Calculated properties

We ran harmonic transition-state theory on optB88-vdW//rev-vdW-DF2 on the step in which adsorbed AlH₃Cl and adsorbed NiCl react to give adsorbed AlH₂Cl and adsorbed NiHCl on Al-terminated Ni₂Al₃(10-11) (remark: the same calculation in rev-vdW-DF2 missed its lab check on barriers) and found that its log10 k_fwd (s⁻¹ per site, unit coverages) at 200 °C is 7.3, its log10 k_fwd (s⁻¹ per site, unit coverages) at 300 °C is 8.3, its log10 k_fwd (s⁻¹ per site, unit coverages) at 400 °C is 9.0 and its lg(k_rev/s⁻¹) at 300 °C, site-normalised, unit coverages is 6.9.